DFT results

r2SCAN gives C substituting for Si at the B20 CoSi(001)/Ti-terminated TiN(111) coincidence interface (interfacial solute density of one atom per 1.15 nm², 6:15 surface cells in coincidence at 0°, TiN side strained by 1.5% and -2.4%) (remark: not checked against measurements; an idealized interface, with no sites tried inside the TiN; may not be fully relaxed; the host has moments that may be an artifact; the interface was relaxed in a higher electronic state; the conductor would break within itself first) a surface segregation energy from a substitutional site in bulk CoSi to the TiN fracture surface (negative if favorable) of -1.84 eV.